Crystal & Symmetry & Case & Functional & Energy relative to the unstrained cell [meV/atom] & Mean in-plane stress, positive in tension [GPa] \\
\hline
K3Mo2Cl9 & P63/mmc & +2.4% biaxial strain in the (0001) plane & MACE-MPA-0+D3(BJ) (machine-learned potential) & 3.354 & 0.797 \\